DFT results

[ωB97M-V//ωB97X-D3(BJ)] gaseous WF2Cl⁻, triplet, anion of: chlorodifluorotungsten: electronic spin-state splitting E_quintet − E_triplet = 0.20 eV
[RPBE + Boltzmann transport with electron-phonon scattering] LaPd (Cmcm), axes a < c < b (remark: the same calculation in r2SCAN missed its lab check on Hall coefficients for a constant mean free path): initial slope dρ_H/dB of the ordinary Hall resistivity for B ∥ a at 295 K (negative if electron-like) = -0.981 ×10⁻¹⁰ m³/C, ordinary RH at 295 K (H ∥ b, low-field limit, negative if electron-like) = 1.04 ×10⁻¹⁰ m³/C, RH (ordinary, B → 0, B ∥ c, T = 295 K, negative if electron-like) = -0.595 ×10⁻¹⁰ m³/C, 295 K ordinary Hall coeff. (low field, avg. over directions, − for electrons, + for holes) = -0.179 ×10⁻¹⁰ m³/C, phonon-limited Hall mobility at 295 K from direction-averaged transport coefficients = 0.89 cm2/V·s
[r2SCAN+rVV10] clean W(110), butylsilane adsorbed, lateral cell area: 1.13 nm²: molecular adsorption energy (negative if bound) = -3.58 eV
[rev-vdW-DF2] reaction Ru(tmm)(CO)* → Ru(tmm)* + CO* on Al-terminated RuAl(100), tmm: trimethylenemethane: Ru-C bond length in the transition state (breaking bond) = 2.44 Å, ν‡ (magnitude of the imaginary frequency, fixed slab) = 27 1/cm, total net Bader charge of the adsorbed species in the TS geometry = -2.19 e, ZPE difference between transition state and initial state = 0.00 eV
[HSE06 on r2SCAN+rVV10 geometries] the 180° domain wall on (010) in polar orthorhombic (Pca21) Hf0.964Y0.018Nb0.018O2, with the tetragonal pattern reversed and the polar layers in register, which is locally Pbca, one random arrangement of 168 sites (remark: not checked against measurements): domain wall energy density = -9 mJ/m²
[r2SCAN with spin–orbit coupling] HfRhSi (#62), crystal structure from r2SCAN, cell edges b, a, c in order of increasing length: average Fermi velocity = 2.81 ×10⁵ m/s
[r2SCAN+rVV10] one H2 molecule on free-standing monolayer 1H-MoS2 with two S vacancies, one in each face and as close as they can be (remark: r2SCAN+rVV10 missed its lab check on the few such cases measured; the molecule can also react with the sheet): physisorption energy (negative if bound) = -0.064 eV
[r2SCAN+rVV10] amorphous SiBCN with 8 at.% H (Si28B24N54C8H10 model), reaction B-N + H2O → B-OH + H-N of one molecule with one B-N bond, at one 1.44 Å bond picked for a low product, with the attacked B bonded to 2 N and 1 C, and the leaving N to 1 H and 2 B at angles of 104° and 114° to the bond, at the transition state (remark: the glass is a bond-switching model): partial-Hessian imaginary frequency (remaining host atoms fixed) = 1312 1/cm, r(B_attacked–N_leaving) = 1.65 Å, B···O separation of the attacked centre and the guest molecule's O = 1.57 Å, d(O_molecule–H_transferred) = 1.17 Å, distance of the transferred hydrogen atom from the leaving nitrogen atom = 1.44 Å
[r2SCAN meta-GGA] 4H-SiC (P63mc), Tc on Si's site, on the hexagonal site of Si, net spin 1 μB at charge 0 and 0 μB at charge -1 (remark: such values missed their lab check): FWHM at 0 K of the luminescence from hole capture by a centre of charge -1 = 0.31 eV
[r2SCAN meta-GGA] rock salt GaN with Sc on 25% of the cation sites, stress-free, one quasi-random Ga36Sc12N48 cell (remark: the same calculation in r2SCAN+rVV10 missed its lab check): E − Ewz = 538.0 meV per formula unit
[HSE06 ΔSCF on r2SCAN geometries] monoclinic ZrO2, Li_Zr, charge -3, atom: Zr with 7 O at 1.95 to 2.34 Å, 3.7 Å from the defect (remark: such values missed their lab check, which had only other elements): Zr 3d binding energy shift with respect to the pristine bulk = -0.77 eV
[r2SCAN with HSE06 band edges] ordered Ge0.25Si0.75 (#115), Y_Si, chemically ordered alloy, 2g lattice site, coordination shell of 2 Si and 2 Ge with mean radius 2.38 Å, chemical potential limit most favourable to the defect (Y: -2.07 eV, Si: 0 eV, pure elements taken as zero) (remark: not converged with the cell's size; not checked against measurements): formation energy at the VBM for charge state +1 = 3.93 eV, formation energy at the VBM for charge state 0 = 4.27 eV, formation energy at the VBM for charge state -1 = 4.66 eV, defect formation energy with EF halfway between the VBM and CBM = 4.19 eV
[r2SCAN ΔSCF on r2SCAN+rVV10 geometries] H-terminated Si0.5Ge0.5(100)-(2×1) (one H per dimer atom), surface Si atom (bonded to H, Si and Ge, and to Br of the adsorbate; level with the adsorbate-free surface's top heavy atom) beside reacted Br2 (split into Br (on Ge) and Br (on Si)), θ = 0.82 nm⁻² (remark: its lab check passed, but had no case like this; one random arrangement of the alloy; other products may be lower): Si 2p3/2 core ionization energy (relative to the vacuum level of the surface with no adsorbate, calibrated using one experimental peak) = 104.89 eV, XPS chemical shift of Si 2p3/2 from the substrate component = 0.94 eV, initial-state contribution to the substrate-referenced silicon 2p3/2 binding-energy shift = 0.56 eV, Si 2p3/2 final-state shift vs. the substrate line = 0.38 eV
[RPBE//rev-vdW-DF2] reaction Ni(CH2CHCH2)(Cp)* → Ni(Cp)* + CH2CHCH2* on Ni/Si-terminated NiSi(111) precovered with 2.6 Si per nm², simulation cell of 1.16 nm² in the surface plane (remark: the clean surface was searched harder than the layer): ΔETS relative to the clean surface (gas-phase reference for both) = 0.09 eV
[ωB97X-D3(BJ)] gaseous ScMe3⁻, doublet, anion of: trimethylscandium: r(Sc-C) (center to ligand) = 2.245 Å, angle C-Sc-C = 110 degrees
[LAK on r2SCAN geometries] amorphous InGaZnO4 (a-InGaZnO4), O atom (neighbours Ga at 1.88 Å (which has 4 O), Zn at 1.99 Å (4 O), Zn at 2.11 Å (4 O), In at 2.26 Å (5 O); 1.75 Å from the defect) at an O vacancy (charge +2; the missing O was bonded to 1 In and 2 Zn; nearest metals In at 2.2 Å, Zn at 2.4 Å, Zn at 2.5 Å, Ga at 2.7 Å and Ga at 2.8 Å) (remark: such values missed their lab check; a learned potential made the glass): ¹⁷O QCC (C_Q) = -2.47 MHz, EFG asymmetry parameter η = 0.36
[B2GP-PLYP-D3(BJ)//ωB97X-D3(BJ)] gas-phase EI fragmentation pathway Nb(NH2)3 + e⁻ → [Nb(NH2)2]⁺ + NH2 + 2e⁻ (remark: not checked against measurements): thermochemical threshold at 0 K = 10.21 eV
[r2SCAN+rVV10 on rev-vdW-DF2 geometries] bare anatase TiO2(101), ordered monolayer of the alcohol C12H26O (R-OH → RO* + H*, R = dodecyl, H* on a surface anion), 5.17 molecules per nm², 2 per cell (remark: not checked against measurements; protons moved, so the layer isn't quite the equation's product): ΔE_rxn per molecule (vs uncoated surface + gas, negative if favourable) = -2.02 eV
[RPBE] Heusler AgAuZn2 (remark: not checked against measurements): total EPC strength λ = 0.538, electron–phonon transport coupling parameter = 0.580, ωln (log-averaged phonon frequency) = 6.50 meV
[r2SCAN on r2SCAN+rVV10 geometries] fluorosilicate glass (SiOF) with 7% F (modelled as Si36F8O68), reaction Si-O + H2O → Si-OH + H-O of one molecule with one Si-O bond, at one 1.63 Å bond picked as typical, with the attacked Si bonded to 4 O, and the leaving O to 2 Si at an angle of 130° to the bond (remark: the same calculation in r2SCAN+rVV10 missed its lab check on reaction energies; the glass is a bond-switching model): reaction energy relative to the gas-phase molecule and the pristine glass (negative = exothermic) = 0.45 eV
[r2SCAN+rVV10 + harmonic transition-state theory on rescaled r2SCAN geometries and vibrations] Ni3Si (#221), interstitial hydrogen diffusion, tunneling neglected (remark: not checked against measurements): log10 of the diffusion coefficient in m²/s at 100 °C = -24.1, log10 of the diffusion coefficient in m²/s at 400 °C = -15.7, log10 of the diffusion coefficient in m²/s at 800 °C = -11.7, effective activation energy of diffusivity, −kB d(ln D)/d(1/T), at 400 °C = 1.41 eV, log10 D0 (D0 in m²/s, T = 400 °C) = -5.1
[LAK ΔSCF on r2SCAN geometries] In-Ga-O in the amorphous phase (In:Ga at. ratio 3:1), random atom, pristine (remark: not checked against measurements; a learned potential made the glass): mean In 3d core-level binding-energy shift over 8 sites (relative to the In mean in the defect-free film) = 0.01 eV, In 3d core-level shift (CLS) from the mean In 3d BE of the defect-free film, minimum across 8 sites = -0.33 eV, In 3d core-level shift (CLS) from the mean In 3d BE of the defect-free film, maximum across 8 sites = 0.36 eV, 1σ spread of the In 3d core-level binding-energy shift over 8 sites = 0.24 eV, mean In 3d core-level binding-energy shift over the 5 sites bonded to 5 O (relative to the In mean in the defect-free film) = 0.07 eV, mean In 3d core-level binding-energy shift over the 3 sites bonded to 6 O (relative to the In mean in the defect-free film) = -0.09 eV
[r2SCAN-D4//ωB97X-D3(BJ)] the gas-phase dissociative ionization e⁻ + Rh(NH2)3 → Rh(NH2)2⁺ + NH2 + 2 e⁻ (remark: not checked against measurements; a ground state's spin is unsure): thermochemical threshold at 0 K = 10.56 eV
[PBE0-D3(BJ) on r2SCAN+rVV10 geometries] organosilicate glass (SiCOH) with two methyl groups to three Si (modelled as Si27C18O45H54), reaction Si-O + HBr → Si-Br + H-O of one molecule with one Si-O bond, at one 1.62 Å bond picked as typical, with the attacked Si bonded to 4 O, and the leaving O to 2 Si at an angle of 139° to the bond (remark: the same calculation in r2SCAN+rVV10 missed its lab check on reaction energies; the glass is a bond-switching model): reaction energy relative to the gas-phase molecule and the pristine glass (negative = exothermic) = 0.38 eV
[LC-ωPBE-D3(BJ)/SMD//B3LYP-D4] aqueous oxidation of the Ge-Ge bond of GeH2(GeH3)-GeH3 (a cluster model of germanium) by H2O2 with H3O⁺, one-step oxidation mechanism, with 3 additional explicit waters, etchant as a preformed complex at 1 M (remark: this method missed its lab check): relative Gibbs energy of the pre-reactive complex (25 °C, separated reactants as zero) = 14.0 kJ/mol, Gibbs energy of the transition state relative to the separated reactants (2 Ge-O bonds form, Ge-Ge breaks, O-O breaks and H transfer, 25 °C) = 173.7 kJ/mol, relative Gibbs energy of the post-reaction complex (25 °C, separated reactants as zero) = -346.1 kJ/mol
[rev-vdW-DF2//r2SCAN+rVV10] initially bare Cu(110), after adsorbing 1.4 I per nm², reaction 1/2 I2(g) → I(surface), 0.72 nm² cell (remark: r2SCAN+rVV10 missed its lab check): mean energy of reaction for building up this coverage from zero = -1.91 eV
[LAK + Landauer transport] interstitial H solute at the θ-CuAl2 symmetric tilt grain boundary with boundary plane (101) and tilt axis [010], solute coverage of 4.34 nm⁻² (remark: the same calculation in r2SCAN missed its lab check on pure metals' clean boundaries; a lower structure of the clean boundary exists): additional specific resistance due to the solute = 0.305 fΩ m², specific resistance = 0.983 fΩ m², electron reflection coefficient R (mean) = 48.5 %, Landauer conductance per unit area = 0.4934 ×10¹⁵ S/m²
[PBE0-D3(BJ)//ωB97X-D3(BJ)] bimolecular gas-phase abstraction step CH3 + IrCl3 → CH3Cl + IrCl2 (remark: the same calculation in ωB97M-V missed its lab check on transition metals' reaction enthalpies; strong spin-orbit coupling is left out): H(products) − H(reactants) at 298 K = -105.1 kJ/mol
[r2SCAN + dilute-defect thermodynamics with r2SCAN vibrations] Zr4Al3 (#191), Al_Zr–Zr_i complex, most stable configuration found (remark: not checked against measurements; uses lower magnetic states in which it wasn't relaxed): log10 ceq (per lattice site) at 400 °C, stoichiometric composition = -30.6, log10 ceq (per lattice site) at 400 °C, Al-rich by 0.2 at.% = -25.9, log10 ceq (per lattice site) at 400 °C, Zr-rich by 0.2 at.% = -35.3
[detailed balance with unit sticking on rev-vdW-DF2] (CH3)2NNH2(ads) on TiN(100) with N/Ti termination (remark: this method missed its lab check on binding energies): log10(kd/s⁻¹) for desorption at 200 °C = 6.5, log10(kd/s⁻¹) for desorption at 300 °C = 8.4, log10(kd/s⁻¹) for desorption at 400 °C = 9.7
[HSE06 on r2SCAN geometries] Ga-Zn-O in the amorphous phase (Ga:Zn at. ratio 1:2), O atom (bonded to 4 Zn; 3.12 Å from the defect) at interstitial H (charge -1; as H on metal; nearest metals Zn at 1.7 Å, Zn at 1.7 Å, Zn at 2.6 Å, Ga at 2.6 Å and Zn at 3.4 Å) (remark: such values missed their lab check; a learned potential made the glass; usually not the lowest form at this charge): ¹⁷O QCC (C_Q) = -1.94 MHz
[LAK on r2SCAN geometries] amorphous In-Ga-Zn oxide (In:Ga:Zn = 3:1:2), O atom (bonded to 2 In, 1 Ga and 2 Zn; to 1 In, 1 Ga and 2 Zn without the defect; 3.29 Å from the defect) at interstitial H (charge -1; as H on metal; nearest metals In at 1.7 Å, Ga at 1.9 Å, Zn at 2.9 Å, Ga at 3.0 Å and Ga at 3.2 Å) (remark: such values missed their lab check; a learned potential made the glass; usually not the lowest form at this charge; the sign means little, as η is near 1): ¹⁷O QCC (C_Q) = -1.68 MHz